First-principles data

* Al₂BaPo₄ (I422): PBEsol hole effective mass m_h* harmonically averaged over directions 0.195 m0, arithmetic mean of the Voigt and Reuss shear moduli 14.76 GPa, Young's modulus (Voigt–Reuss–Hill average) 37.00 GPa, elastic constant C11 35.07 GPa, elastic constant C12 17.02 GPa, elastic constant C13 17.23 GPa
* F₆KNaTi (P312), neutral interstitial titanium (Tiᵢ), 27-atom supercell: r2SCAN largest host-atom relaxation distance 3.265 angstrom
* Br₂LiRb (P4/nmm): PBEsol (remark: doubtful) hole effective mass m_h* harmonically averaged over directions 0.788 m0
* AlV₃ (Pm3̄n), silver atom occupying an aluminum lattice site (Ag_{Al}), 1 of 8 replaced: PBEsol electronic density of states near the Fermi level (within about 0.4 eV) 1.401 states/eV per atom, cell spin magnetic moment 0.000 Bohr magnetons, max. atomic spin moment m_s 0.000 Bohr magnetons
* (010) Ba₄Br₅Sb surface (C2/m), t_film = 9.8 Å: HSE06 mean NN distance 3.212 angstrom, slab thickness between the outermost nuclei 8.325 angstrom, minimum atomic pair distance r_min 3.155 angstrom
* Zr2Ti3NbN6 (P3m1): HSE06 electronic density of states near the Fermi level (within about 0.4 eV) 0.313 states/eV per atom
* (112̄0) BiNiSn surface (R3̄m), t_film = 8.5 Å: HSE06 (remark: doubtful: it includes the strain energy of another functional's geometry) surface energy γ 0.72 J/m²
* CuIrSc₂ (P4/mmm), neutral iridium vacancy defect (Vac_{Ir}), 32-atom supercell: HSEsol electronic density of states near the Fermi level (within about 0.4 eV) 0.484 states/eV per atom
* STe₇Zn₈ (R3m), neutral tellurium vacancy defect (Vac_{Te}) (site 6 of 7), 48-atom supercell: PBEsol (remark: doubtful: the cells may differ in a second way, such as a distortion that only some of them made, so their differences needn't come from the stated change) theoretical maximum gap around the Fermi energy 0.737 eV, theoretical energy gap between occupied and unoccupied states 0.737 eV
* CoNiPt₄ (P4/mmm): HSE06 electronic density of states near the Fermi level (within about 0.2 eV) 0.346 states/eV per atom, spin polarisation near the Fermi level -16.44 %, max. atomic spin moment m_s 2.402 Bohr magnetons
* Ti2V2C3 (C2/m): r2SCAN-L electronic density of states near the Fermi level (within about 0.2 eV) 0.409 states/eV per atom
* CrSe₈V₃ (R3̄m): SCAN+rVV10 electronic density of states near the Fermi level (within about 0.4 eV) 0.493 states/eV per atom, spin polarisation near the Fermi level 74.60 %, max. atomic spin moment m_s 2.906 Bohr magnetons
* CMg₂NTi₄ (P3̄m1): vdW-DF-cx electronic density of states near the Fermi level (within about 0.4 eV) 0.714 states/eV per atom
* Co₃NiSi₄Ti₄ (Pm): LDA (remark: doubtful: it includes the strain energy of another functional's geometry) formation energy referenced to the Pnma phases of TiCoSi and TiNiSi 4.915 meV per atom
* Mg3ScNi4 (P4/mmm), (110) surface, 10.9 Å film: HSE06 (remark: doubtful: it includes the strain energy of another functional's geometry) surface energy γ 1.29 J/m²
* In₃SSe₂ (P3m1): PBEsol+D3(BJ) theoretical maximum gap around the Fermi energy 0.457 eV, theoretical energy gap between occupied and unoccupied states 0.457 eV